Formula	System	Functional	Remark	Result
CCHCHCHC* → CHCHCHC* + C* on Ru(0001)	-	harmonic transition-state theory on r²SCAN+rVV10//rev-vdW-DF2	the same calculation in rev-vdW-DF2 missed its lab check on barriers	log10(k_1/s⁻¹), forward step, T = 200 °C -4.7; log10(k_1/s⁻¹), forward step, T = 300 °C -1.6; log10(k_1/s⁻¹), forward step, T = 400 °C 0.6; lg(k_rev/s⁻¹) at 300 °C, site-normalised, unit coverages -0.6
Al(CH₃)₃(ads) → Al(CH₃)₂(ads) + CH₃(ads) on Br-covered Mo(110), initial Br coverage 5.3 atoms nm⁻²	slab area 1.12 × 10⁻¹⁴ cm² per cell	harmonic transition-state theory on RPBE//rev-vdW-DF2	the layer rearranges into a higher form than its reference, and a lower one may exist; an adsorbed state may be short-lived; may be too fast, as any rise to the separated fragments isn't counted; the reactant is unbound in this method, so this means little	log10(k_1/s⁻¹), forward step, T = 200 °C 10.4; log10(k_1/s⁻¹), forward step, T = 300 °C 10.8; log10(k_1/s⁻¹), forward step, T = 400 °C 11.0
dissociation of adsorbed RhO(acac) into adsorbed RhO and adsorbed acetylacetonate on the (111) surface of Rh	acac: acetylacetonate	harmonic transition-state theory on optB88-vdW//rev-vdW-DF2	the same calculation in rev-vdW-DF2 missed its lab check on barriers; DFT didn't follow the whole path	log10(k_1/s⁻¹), forward step, T = 200 °C -0.6; log10(k_1/s⁻¹), forward step, T = 300 °C 1.9; log10(k_1/s⁻¹), forward step, T = 400 °C 3.6; lg(k_rev/s⁻¹) at 300 °C, site-normalised, unit coverages 9.2
the reaction Ir(CH2CHCH2)3* → Ir(CH2CHCH2)2(CH2CCH2)* + H* on Ir(211)	-	harmonic transition-state theory on RPBE//rev-vdW-DF2	-	log10(k_1/s⁻¹), forward step, T = 200 °C -1.1; log10(k_1/s⁻¹), forward step, T = 300 °C 1.3; log10(k_1/s⁻¹), forward step, T = 400 °C 3.0; lg(k_rev/s⁻¹) at 300 °C, site-normalised, unit coverages -7.3; log10 of the reactive sticking coefficient at 300 °C 0.0